Calculated properties

We ran PBEsol on WCo₂Al in P4/mmm and found that its calculated bandgap energy is 0.00 eV.